Computed values

compound; symmetry; case; theory; remark; result
Al4P3As; R3m; Ga on the Al site (Ga(Al)) (site 3 of 4), site fraction 1/16; PBE0@PBE; -; "calculated largest gap near EF 2.708 eV; calculated ε(lowest unoccupied) − ε(highest occupied) 2.708 eV"
HfSn2GeO8; Pm; neutral O vacancy (site 2 of 8), 24-atom cell; HSE06@PBE; doubtful; calculated largest gap near EF 1.575 eV
B3C6PN2; P1; O on the N site (O(N)) (site 2 of 2), site fraction 1/8; PBE; -; "calculated largest gap near EF 0.675 eV; calculated ε(lowest unoccupied) − ε(highest occupied) 0.306 eV"
TiSiC2; P3m1; -; HSE03; -; "calculated largest gap near EF 1.301 eV; calculated ε(lowest unoccupied) − ε(highest occupied) 1.301 eV"